Calculated properties

formula	symmetry	system	theory	remark	result	measured
HfPtS4	P2/m	sheet, 3 layers	PET-MAD-S 1.6+D3(BJ) (machine-learned potential)	-	cleavage energy Ecl 0.4 J m⁻²	-
TiSnS₄	Cm, #8	2D form, N = 2 layers	PBE+D3(BJ)	-	cleavage energy Ecl 0.4 J m⁻²	-
Ca₃BN₃	P4/mmm, #123	C replacing N (5-fold site), site fraction 1/12	DFT (PBE)	-	unit cell dimension a 3.559 Å; c lattice constant 8.215 Å; mean shortest interatomic distance from the doping site 1.429 Å; lattice volume change on a per-atom basis -0.083 %	-
Sn₃SSe₅	-	neutral Sn monovacancy (next to 6 Se) in a sheet, 27-atom simulation cell, with respect to the elemental phases	DFT (PBEsol)	doubtful	E_form 4.0 eV	-
TaNbP₂	Imm2, #44	neutral Ta monovacancy, 36-atom simulation cell, with respect to the elemental phases	DFT (PBE)	doubtful	E_form 4.3 eV	-
TaMoSSe₃	P3m1, #156	P replacing Se (site 2 of 3), dopant: P, 8.33%	r2SCAN+D3(BJ)	-	unit cell dimension a 3.346 Å; c lattice constant 12.69 Å; average nearest-neighbor distance at the 3-coordinate dopant site 2.444 Å; lattice volume change on a per-atom basis -0.615 %	-
SnSi₅C₆	R3, #146	B replacing C (site 4 of 4), site fraction 1/12	PET-OMAD-S+D3(BJ) (machine-learned potential)	-	substitution energy E_sub 1.3 eV	-
Fe₆PbBi	P6̄m2, #187	-	DFT (PBEsol)	-	density of states within about 0.4 eV of the Fermi energy 0.649 states/eV per atom; degree of spin polarisation around EF -9.46 %; largest on-site spin moment 2.445 μ_B	-
(0 0 1)-oriented YInN₂ surface	I4₁/amd, #141	7.0 Å thin film	PET-MAD-S 1.6 (machine-learned potential)	-	surface energy σ 1.1 J m⁻²	-
(0 1 0)-oriented TaVO₅ surface	P2₁/m, #11	5.6 Å thin film	DFT (PBE)	-	calculated Eg^dir 2.201 eV	-
GeS₂	P4₂/nmc, #137	2D form, N = 3 layers	HSE06@PBE	-	EA 4.1 eV	-
Na₄Ag₄SeSTe₂	I4mm, #107	-	r2SCAN meta-GGA	-	harmonic mean of the directional hole effective masses 0.286 m_e	-
MgLaTl	P6̄2m, #189	-	PET-OMat-S (machine-learned potential)	-	formation enthalpy -0.4 eV per atom	-
(0 1 0)-oriented In₃PAsSb surface	Imm2, #44	6.6 Å thin film	DFT (PBE)	-	EA 4.4 eV	-
(1 1 0)-oriented cubic InN surface	-	8.9 Å thin film	PET-OMat-S (machine-learned potential)	-	surface energy σ 1.3 J m⁻²	-
(1 1 0)-oriented NiH surface	Fm3̄m, #225	15.8 Å thin film	PET-OMat-S (machine-learned potential)	-	surface energy σ 1.5 J m⁻²	-
GaAlN₂	-	(100) surface slab, film thickness ca. 10 Å, Miller–Bravais indices {11-20} in the underlying hexagonal lattice	DFT (PBE)	-	IP 5.9 eV	-
aurostibite (AuSb₂)	-	-	r2SCAN meta-GGA	doubtful: it includes the strain energy of another functional's geometry	formation enthalpy -0.1 eV per atom	formation enthalpy = -4.65 kcal/mol, or -0.0672 eV/atom (298 K)
In4Sb3P	P-43m	-	MACE-MPA-0+D3(BJ) (machine-learned potential)	-	GH 17.40 GPa; aggregate Young's modulus Y (VRH) 46.59 GPa; maximum zone-centre vibrational frequency of the computational cell 287.5 cm^-1; ΔE_mix vs. F4̄3m InSb and F4̄3m InP 15.94 meV/atom; ν (Hill average) 0.339; empirically predicted hardness HV 2.627 GPa	-
(1 1 1)-oriented bcc W surface	-	7.3 Å thin film	PET-OMAD-S (machine-learned potential)	-	surface energy σ 3.9 J m⁻²	W (Im-3m): mean surface energy = 2.8 J/m² (crystal-vapor)
SnCdTe2	R-3m	(11-20) surface, 8.9 Å film	optB86b-vdW	-	IP 4.8 eV	-
Al	Fm-3m	(001) surface, 10.1 Å film	SCAN	-	calculated energy gap 0.0 eV	bulk Al (Fm-3m): band gap = 0 eV (a metal, no gap)
(1 1 0)-oriented KNaLi₂Te₂ surface	Pmma, #51	9.3 Å thin film	DFT (PBE)	-	IP 4.3 eV	-
MgZnCl4	P-4m2	Au substituting for Mg, 1 in 4	DFT (PBEsol)	doubtful: it includes the strain energy of another functional's geometry	substitution energy E_sub 5.0 eV	-
(1 0 0)-oriented LaRhSi₃ surface	I4mm, #107	4.3 Å thin film	SevenNet-0 (machine-learned potential)	-	surface energy σ 1.0 J m⁻²	-
(112̄0)-oriented B4 MgO surface	-	9.9 Å thin film	HSE06@PBE	-	EA 2.3 eV	MgO (Fm-3m): electron affinity = 1.2 eV
CoAl3	P4/mmm	(110) surface, 3.9 Å film	DFT-LDA	doubtful: it includes the strain energy of another functional's geometry	surface energy σ 1.9 J m⁻²	-
ScTaGaAl	-	(110) surface slab, slab thickness of about 7 Å, indexed in the ordered cell, Al atoms nearest the surface replaced with Ge	DFT (PBEsol)	-	work function Φ 4.0 eV	-
LiGaGe	F4̄3m, #216	-	optB86b-vdW	-	density of states within about 0.4 eV of the Fermi energy 0.066 states/eV per atom	-
LaO	Fm3̄m, #225	-	DFT (PBEsol)	-	density of states within about 0.2 eV of the Fermi energy 0.491 states/eV per atom; average electron speed at the Fermi level 7.114 10⁵ m/s	-
Sc₂PBr₃	P4/mmm, #123	neutral Br monovacancy (4-fold site), 24-atom simulation cell, with respect to the elemental phases	DFT-LDA	-	E_form 4.6 eV	-
(112̄0)-oriented ilmenite NaSbO₃ surface	R3̄, #148	10.7 Å thin film	DFT-LDA	doubtful: it includes the strain energy of another functional's geometry	surface energy σ 1.3 J m⁻²	-